PBEsol predicts that FePtNi10 (C2/m, monoclinic) has an E_mix (ref. FeNi5 and PtNi5, both Cmmm) of 7.764 meV atom⁻¹, a ν_VRH of 0.303, an isotropic aggregate V_P of 5.914 km s⁻¹, a polycrystalline shear wave velocity of 3.145 km s⁻¹ and a Debye temperature from elastic wave velocities of 471.6 K.